When LiMg$_{2}$CoFeS$_{5}$ (P1) is calculated with the RPA on formation and cohesion (on r2SCAN's orbitals) (remark: from ferromagnetic hcp Co), the RPA formation energy is -1.09 eV/atom.
When Ni$_{6}$ZnSn (P-6m2) is calculated with the RPA on formation and cohesion (on r2SCAN's orbitals) (remark: from white Sn), the RPA formation energy is -0.16 eV/atom.
When iodine trifluoride (IF$_{3}$) (Pnma) is calculated with the RPA on formation and cohesion (on r2SCAN's orbitals), the RPA formation energy is -1.27 eV/atom and the cohesive energy E$_{coh}$ from ACFDT-RPA is 2.11 eV/atom.
We ran the RPA on formation and cohesion (on r2SCAN's orbitals) on Sr$_{2}$ScO$_{3}$ (Immm) and found that its RPA formation energy is -3.06 eV/atom and its cohesive energy E$_{coh}$ from ACFDT-RPA is 5.45 eV/atom.